First-principles data

[HSE06] LiTaCoAl [F-43m]: G_VRH = 117.7 GPa, Hill Young's modulus EH = 287.1 GPa, elastic tensor component C11 = 301.1 GPa, elastic tensor component C12 = 105.6 GPa, elastic tensor component C44 = 133.2 GPa, Poisson's ratio (Hill) = 0.220
[HSE06] HfZrSn (10-10) surface [P-62m], slab thickness = 13.3 Å (remark: doubtful: it includes the strain energy of another functional's geometry): surface energy σ = 1.97 J/m2
[HSE06] MoO3-II [P21/m], Sn substituting for Mo, 1 in 8 (remark: doubtful: it includes the strain energy of another functional's geometry): substitutional energy = 5.92 eV
[PBEsol] Co2PtNi3 [Amm2]: net magnetization = 0.98 μB per atom
[r2SCAN] Ca5TaN4F2 [Amm2]: a-axis length = 6.993 Å, lattice constant b = 9.608 Å, c-axis lattice parameter = 5.785 Å
[r2SCAN] wurtzstannite Cu2HgGeS4: formation energy = -0.38 eV/atom
[PBEsol] CuPtF6 [P-1]: max. atomic spin moment ms = 0.653 Bohr magnetons
[r2SCAN] BaMnAl3 [Pm-3m], Ca on the Ba site (Ca_Ba), site fraction 1/8: N(E) within ~0.4 eV of EF = 0.346 states/eV per atom
[HISS] Ti3CN2 (001) surface [Cmcm], slab thickness = 8.5 Å: calculated band gap = 0.00 eV
[LDA] Ti3Pd3Ge2Si [P-62m] (remark: doubtful: it includes the strain energy of another functional's geometry): formation energy = -0.80 eV/atom
[r2SCAN] La3Si2C2 (100) surface [I4/mmm], slab thickness = 7.6 Å: surface energy σ = 1.19 J/m2
[r2SCAN-L] Sr2Pd4ZnSi3 [P-4m2], Bi on the Si site (Bi_Si) (4-fold site), site fraction 1/12: N(E) within ~0.4 eV of EF = 0.490 states/eV per atom